Computed values

At the transition-state theory on ωB97M-V//r2SCAN+rVV10 level, the reaction O-H* + Ru(tmm)(CO)3 → O-Ru(CO)3(tmm·H)* (Ru(tmm)(CO)3 = tricarbonyl(trimethylenemethane)ruthenium) at a full inhibitor layer of (dimethylamino)trimethylsilane (bound by SiMe3(NMe2) + H* → SiC3H9* + C2H7N; 2.0 per nm²) on β-Si3N4(0001) with 6.0 OH and 6.0 NH per nm² (1.50 nm² cell, gas at 10 Pa) (remark: not checked against measurements; no saddle was found; the product can fall back, so it assumes a further step that takes 1 s; the products lie above the transition state; the slab has a lower form; with estimated vibrations) shows a log10 of the net rate per site in s⁻¹, ignoring competing reactions (150 °C) of -31.4, a log10 of the net rate per site in s⁻¹, ignoring competing reactions (250 °C) of -28.1 and a log10 of the net rate per site in s⁻¹, ignoring competing reactions (350 °C) of -25.9.
At the optB88-vdW//PBE0-D3(BJ) level, the gas-phase reaction Al(hfac)(CH3)2 → Al(hfac)(CH2) + CH4 (hfac: hexafluoroacetylacetonate) (remark: not checked against measurements; a ground state's spin is unsure) shows a reaction enthalpy at 298 K of 227.0 kJ/mol.
According to transition-state theory on rev-vdW-DF2//r2SCAN+rVV10, the reaction Ru(chd)(CO)3 → Ru(chd)(CO)3* (between the inhibitors; Ru(chd)(CO)3 = tricarbonyl(1,3-cyclohexadiene)ruthenium) at a full inhibitor layer of bis(dimethylamino)dimethylsilane (bound by SiMe2(NMe2)2 → SiC6H17N2* + ½ H2; 1.9 per nm²) on bare Ru(0001) (1.57 nm² cell, gas at 10 Pa) (remark: not checked against measurements; from a constrained structure, not a true saddle; the inhibitors move aside, over an unknown barrier; the top may be a constrained point on the way into the layer; with estimated vibrations) has a log10 of the net rate per site in s⁻¹, ignoring competing reactions (150 °C) of -10.7, a log10 of the net rate per site in s⁻¹, ignoring competing reactions (250 °C) of -9.1 and a log10 of the net rate per site in s⁻¹, ignoring competing reactions (350 °C) of -7.9.
At the ωB97M-V/SMD//B3LYP-D4 level, bond-breaking attack by water, assisted by H2NCH2CH2NH2, on the Si–C bond of the low-k SiOCH model cluster Si(OH)$_{3}$–CH$_{3}$ in the aqueous phase (3 additional explicit water molecules, 1 M etchant, associative mechanism) (remark: this method missed its lab check) shows a gas-phase electronic part of the Gibbs energy barrier at 25 °C of 97.8 kJ/mol, a continuum solvation part of the Gibbs energy barrier at 25 °C of -12.0 kJ/mol, a zero-point part of the Gibbs energy barrier at 25 °C of 11.9 kJ/mol, a thermal enthalpy part of the Gibbs energy barrier at 25 °C of -3.6 kJ/mol and an entropic (-TΔS) part of the Gibbs energy barrier at 25 °C of 59.3 kJ/mol.
According to DFT-HSE06, the In$_{Si}$–Al$_{Si}$ center in diamond cubic silicon (charge -1, spin 1/2, about C3v symmetry, nucleus: Si with 3 Si at 2.34 to 2.35 Å and 1 Al at 2.39 Å, 2.39 Å from the atom with the most spin, mean of 3 alike) (remark: the isotropic part lacks core polarization) has an isotropic ²⁹Si hyperfine coupling a of -7.40 MHz and an axial ²⁹Si hyperfine coupling b (A∥ = a + 2b) of -2.29 MHz.
At the r2SCAN on r2SCAN+rVV10 geometries level, a Cl atom (bonded to Sn, and to Ru of the surface; Cl-Sn 2.78 Å, Cl-surface Ru 2.40 Å) of intact adsorbed SnCl4 on bare RuAl(110) (coverage 1.00 per nm²) (remark: partly dissociated, with a bond stretched by over 18%; at best metastable, as a reacted form is lower) shows a Bader charge of Cl (ground state) of -0.57 e, a Bader charge of Cl (with the core hole, counting its charge) of -0.03 e and an adsorbate's gain of Bader electrons with the core hole (which overstates the charge transfer) of 0.61.
At the DFT-PBEsol level, the band of the skeletal bend at CH bonded to two C and Hf (mixed with the bend of CH bonded to two C and Hf; skeletal bend at Hf bonded to five C, N and two O; 2 modes per cell) at the reacting site after the step O-H* + O-Hf(C5H5)(NMe2)2* → (O)2Hf(C5H5)(NMe2)* + HNMe2 (earlier: HfCp(NMe2)3 binds at O-H and loses NMe2 as HNMe2) on amorphous SiO2 with 4.1 OH per nm² (1.5 nm² cell) (remark: not checked against measurements; one small patch, and a learned potential made the glass; the product may have lower forms) shows an infrared intensity (per cell, field normal to the surface) of 2.5 km/mol.
According to r2SCAN ΔSCF on HSE06 geometries, an N atom (bonded to 3 Si at 1.69 to 1.97 Å; 2.0 Å from the defect's centre; 0.6 Å into the amorphous Si3N4 from the interface) at a Si dangling bond (backed by three N) (charge -1; 2.5 Å into the amorphous Si3N4 from the interface) in a stack of SiO2 on Si3N4 (model 2) (remark: atoms' shifts narrowly missed their lab check; one small model of the interface) has a core-level N 1s binding-energy shift (relative to the mean line inside the amorphous Si3N4 without the defect) of -1.18 eV.
At the HSE06 + one-dimensional multiphonon theory level, the H$_{i}$–La$_{Hf}$ center in monoclinic hafnium oxide (space group P2$_{1}$/c, no. 14) (spin magnetic moments of 0 and 1 μB in charge states 0 and -1, respectively) (remark: one charge is never the lowest (negative U); from an extrapolated curve; such values missed their lab check badly, and real capture can be far faster) shows a direct multiphonon capture cross-section at 300 K (electron capture at charge 0) of 6.2e-16 cm², a direct multiphonon capture cross-section at 150 K (electron capture at charge 0) of 9.8e-17 cm², a direct multiphonon capture cross-section at 450 K (electron capture at charge 0) of 1.6e-15 cm², a direct multiphonon capture coefficient at 300 K (electron capture at charge 0) of 5.8e-09 cm³/s and an activation energy of the capture cross-section near 300 K (electron capture at charge 0) of 0.07 eV.
At the LAK + Boltzmann transport with a constant relaxation time level, PtGe2 (space group Pnnm) (r2SCAN structure, axes c < a < b) (remark: the same calculation in r2SCAN missed its lab check on Hall coefficients for a constant mean free path) shows an ordinary weak-field Hall coefficient at 295 K (negative if electron-like) (field along a) of 6.88 ×10⁻¹⁰ m³/C, an ordinary weak-field Hall coefficient at 295 K (negative if electron-like) (field along b) of 3.58 ×10⁻¹⁰ m³/C, an ordinary weak-field Hall coefficient at 295 K (negative if electron-like) (field along c) of 4.94 ×10⁻¹⁰ m³/C and an ordinary weak-field Hall coefficient at 295 K (negative if electron-like) (averaged over directions) of 5.13 ×10⁻¹⁰ m³/C.
According to DD-PBE0 on r2SCAN geometries, one additional Al atom in an H-free amorphous SiOC network with 9% C (q = +3 e, Fermi level in mid-gap, arithmetic mean over the global-minimum sites of the cells) (remark: not checked against measurements; the glass is a bond-switching model) has a solution energy (against a free Al atom) of -1.04 eV.
According to HSE06 + Boltzmann transport with a constant mean free path, hexagonal La$_{7}$Pt$_{3}$ intermetallic (space group P6$_{3}$mc, no. 186) (structure optimized with r2SCAN) (remark: not checked against measurements) has a transverse orbital magnetoresistance Δρ/ρ (averaged over three axes, with field times mean free path at 100 T nm) of 5.1 %, a transverse orbital magnetoresistance Δρ/ρ (averaged over three axes, with field times mean free path at 1000 T nm) of 120 %, a longitudinal orbital magnetoresistance Δρ/ρ (averaged over three axes, with field times mean free path at 100 T nm) of 2.4 % and a longitudinal orbital magnetoresistance Δρ/ρ (averaged over three axes, with field times mean free path at 1000 T nm) of 37 %.
According to DFT-r2SCAN, a Ga atom (bonded to 4 O; 2.38 Å from the defect) at an O vacancy holding two H (charge +2; as one H on metal and a hydroxyl; the missing O was bonded to 1 Ga and 2 Zn; nearest metals Ga at 2.1 Å, Zn at 2.2 Å, Zn at 2.5 Å, Zn at 3.3 Å and Ga at 3.9 Å) in low-density amorphous InGaZnO$_{4}$ (5.53 g/cm³) (remark: such values missed their lab check; a learned potential made the glass; the sign means little, as η is near 1) has a quadrupole coupling C_Q of ⁷¹Ga of 11.2 MHz and a field-gradient asymmetry η of 0.90.
According to LAK on r2SCAN geometries, GaN (P63mc) with Ge on 1.39% of the Ga sites (6.1×10²⁰ cm⁻³) (periodic array of neutral dopants, at the undoped r2SCAN lattice, no spin-orbit coupling) (remark: not checked against measurements) has a dopant scattering potential for electrons (rms matrix element times cell volume, between states 0.40 Å⁻¹ apart and 0.65 eV from the band edge) of 110 eV Å³.
According to rev-vdW-DF2, the reaction CH3CH* → CH2CH* + H* on Ru/Si-terminated CsCl-type RuSi(110) (remark: this method missed its lab check) has an activation barrier from the adsorbed reactant of 0.37 eV.
At the DFT-r2SCAN level, an O atom (bonded to 2 In and 1 Zn; to 2 In, 1 Ga and 1 Zn without the defect; 1.68 Å from the defect) at an O vacancy holding one H (charge +1; as H on metal; the missing O was bonded to 3 In and 1 Zn; nearest metals In at 2.0 Å, In at 2.2 Å, Zn at 2.2 Å, In at 2.7 Å and In at 3.5 Å) in amorphous phase of In-Ga-Zn-O with 5:1:3 cation stoichiometry (remark: such values missed their lab check; a learned potential made the glass) shows a quadrupole coupling C_Q of ¹⁷O of 2.90 MHz and a field-gradient asymmetry η of 0.42.
At the ωB97M-V//ωB97X-D3(BJ) level, the gas-phase dissociation c-Si5H10⁻ → H9Si5⁻ (SMILES [SiH]1[SiH2][SiH2][SiH2][SiH2]1) + H (parent molecule: cyclopentasilane) (remark: not checked against measurements) shows a dissociation energy at 0 K of 1.46 eV.
According to DFT-PBEsol, Sc_W at the 1/2⟨111⟩ screw dislocation in cubic tungsten (space group Im$\bar{3}$m, no. 229) (b = 1/2⟨111⟩, line direction ⟨111⟩, defect spacing of 8.2 Å along the line) has a distance from Sc to its nearest atom (at the core) of 2.71 Å, a Löwdin charge of Sc (at the core) of 0.17 e, a distance of its best site from the core's centre of 1.5 Å and an excess Voronoi volume of its best site in the clean core of 3.4 %.
According to r2SCAN+rVV10, one Ru atom on a free-standing 1H-MoSe$_{2}$ sheet with an isolated Mo vacancy (adsorbed state, relaxed) (remark: this method missed its lab check) has a distance from the sheet's mid-plane of 0.00 Å.
At the r2SCAN+rVV10 level, a freestanding (011)-oriented monoclinic ZrO$_{2}$ (P21/c) thin film with a thickness of 8 cation layers (with 5 adsorbed H$_{2}$O per face in a 38 Å² surface unit cell) (remark: not checked against measurements) shows a mean bond length in cation layer 1 (counted from the surface, mean of both faces) of 2.146 Å, a mean bond length in cation layer 2 (counted from the surface, mean of both faces) of 2.137 Å, a mean bond length in cation layer 3 (counted from the surface, mean of both faces) of 2.140 Å and a mean bond length in cation layer 4 (counted from the surface, mean of both faces) of 2.137 Å.
At the DFT-PBEsol level, rutile TiO2 with 1 Ta for Ti and 1 N for O in 8 formula units (lowest arrangement found, stress-free, space group Cm, the ideal rutile cell's axes a ≤ b, single domain at 0 K and fixed strain) (remark: the same calculation in r2SCAN+rVV10 missed its lab check; the cell is polar, so this may be a frozen ferroelectric's response; undoped rutile TiO2 comes out much too soft) shows a lowest principal static permittivity of 138, a middle principal static permittivity of 186 and a highest principal static permittivity of 248.
According to rev-vdW-DF2, C$_{2}$H$_{6}$ adspecies on the Si-terminated (011) surface of IrSi (cell axes b < a < c) (remark: this method missed its lab check) has an adsorption energy (negative if bound) of -0.25 eV and a formation energy (against CH4(g) and H2(g)) of 0.46 eV.
At the DFT-HSE06 level, P at the S position paired with a vacancy of S across the layer in a free-standing 2H-MoS$_{2}$ monolayer (remark: such sites, shapes and spins missed their lab check) shows a net spin moment (charge +1) of 0.0 μB, a distance from the P atom to its nearest neighbour, Mo (charge +1) of 2.26 Å, a Bader charge of the P atom (charge +1) of -0.54 e, a net spin moment (charge 0) of 1 μB, a distance from the P atom to its nearest neighbour, Mo (charge 0) of 2.33 Å and a Bader charge of the P atom (charge 0) of -0.50 e.
According to rev-vdW-DF2 with HSE06 band edges, Cd$_{C}$ in beta-silicon carbide (using elemental reference phases for the atomic chemical potentials) (remark: a lower state may be missing; not converged with the cell's size; not checked against measurements) has a formation energy with Fermi level in mid gap of 8.18 eV and a most stable charge with Fermi level in mid gap of 2 e.